HSE06 gives substitutional iridium on the silicon site in melt-quenched amorphous N-Si (42.9 at.% Si, balance N) (mean over sites) (remark: this method missed its lab check in oxides; a learned potential made the glass) an Et − EV, vertical transition -1 → -2 of 3.76 eV, an energy separation from the vertical -1 → -2 level up to the conduction band edge of 0.45 eV, an Et − EV, vertical transition -2 → -1 of 1.92 eV, an energy separation from the vertical -2 → -1 level up to the conduction band edge of 2.29 eV, an Et − EV, vertical transition -3 → -2 of 2.47 eV and an energy separation from the vertical -3 → -2 level up to the conduction band edge of 1.75 eV.

HSE06 gives substitutional lead on the zirconium site in melt-quenched amorphous O0.6667Zr0.3333 (mean over sites) (remark: this method missed its lab check; a learned potential made the glass; only 2 of 6 sites gave a value) an Et − EV, vertical transition +1 → 0 of 2.23 eV and an energy separation from the vertical +1 → 0 level up to the conduction band edge of 3.04 eV.